orthorhombic Ti3GaB4 (Pmmm, No. 47) by r²SCAN → interband ε_2 at 3 eV 16, interband ε_2 at 5 eV 11
orthorhombic SrZn4Ga2 (Cmmm, No. 65) by r²SCAN → atomic volume 18 Å^3/atom
monoclinic Na2Ag2US4 (C2/m, No. 12) by r²SCAN → saturation magnetic polarisation J_s 0.12 T
orthorhombic La2NiCu5 (Cmcm, No. 63) by r²SCAN → average Bader volume per La atom 21.6 Å³, average Bader volume per Ni atom 20.1 Å³, average Bader volume per Cu atom 15.9 Å³